Q: What does r²SCAN give for V5Ge in Cmmm, #65 (at 5 GPa)?
A: The lowest q = 0 optical phonon frequency ν_opt (minus sign if imaginary) is 134.9 cm⁻¹.

Task: estimate the HSE12s result for HfTiPd2W2 in Imm2.
Answer: lowest q = 0 optical phonon frequency ν_opt (minus sign if imaginary) -32.77 cm⁻¹

Q: What does r²SCAN give for V2Ni2PtPd in Pmm2, #25?
A: The lowest q = 0 optical phonon frequency ν_opt (minus sign if imaginary) is 77.63 cm⁻¹.

Task: estimate the r²SCAN result for Rb2ZrF4Cl2 in C2/m, #12 (on the lattice of Rb2TiF4Cl2).
Answer: lowest q = 0 optical phonon frequency ν_opt (minus sign if imaginary) 17.41 cm⁻¹, average high-frequency dielectric constant 2.417 and orientationally averaged refractive index in the long-wavelength limit 1.555